DFT results

[PBEsol] L10 FePt (P4/mmm), Ni substituting for Fe, 1 in 16: unit-cell parameter a = 2.690 Å, lattice constant c = 3.704 Å, mean distance between the dopant and its 12 nearest neighbours = 2.662 Å, change in average atomic volume = -0.216 %
[rVV10] TaWS₂Se₂ (R3m), neutral sulfur vacancy (next to 3 W), supercell of 24 atoms: electronic DOS in a window of about ±0.4 eV centered on the Fermi energy = 0.433 states/eV per atom
[PBEsol] Mn4InCo7Si4 (Amm2), middle pair: electronic DOS in a window of about ±0.4 eV centered on the Fermi energy = 0.438 states/eV per atom, spin polarization P close to the Fermi level = 15.98 %, total spin magnetic moment of the cell = 40 μB, highest spin moment of any atom = 3.051 μB
[HSE06+D3(BJ)] AgCN4H4 (P-1), Cd substituting for Ag, 1 in 4: calculated largest energy gap near the Fermi level = 2.042 eV, calculated energy gap between occupied and unoccupied states = 0.930 eV, total spin magnetic moment of the cell = 1 μB, highest spin moment of any atom = 0.230 μB